Calculated properties

Q: What does DFT (PBE) give for hafnia (HfO2) [P4_2/nmc]?
A: The lowest optical phonon at the zone centre (negative if imaginary) is 54.36 cm⁻¹.